Calculated properties

compound & space group & case & functional & result \\
\hline
orthorhombic MnFePt$_{2}$ & Pmmm, #47 & under uniaxial strain of +0.8% in the [010] direction & GGA-PBE & unit-cell parameter a 2.769 Å; length of lattice vector b 3.724 Å; unit-cell parameter c 5.533 Å; density ρ 14.58 g/cm³; nearest-neighbor distance averaged over all atoms 2.698 Å; d$_{min}$(Fe–first shell) 2.694 Å \\
Ga3Al2Sb5 & R3m & at 1.5 GPa & GGA-PBE & unit-cell parameter a 4.358 Å; unit-cell parameter c 53.30 Å; density ρ 4.955 g/cm³; nearest-neighbor distance averaged over all atoms 2.665 Å; d$_{min}$(Ga–first shell) 2.660 Å; longest Ga–neighbour distance in the first coordination sphere 2.668 Å \\
orthorhombic In$_{2}$GaPAs$_{2}$ & Imm2, #44 & - & GGA-PBE & unit-cell parameter a 4.195 Å; length of lattice vector b 12.66 Å; unit-cell parameter c 5.973 Å; density ρ 5.026 g/cm³; nearest-neighbor distance averaged over all atoms 2.511 Å \\
SrCoGe & P212121 & - & GGA-PBE & unit-cell parameter a 6.432 Å; length of lattice vector b 6.436 Å; unit-cell parameter c 6.446 Å \\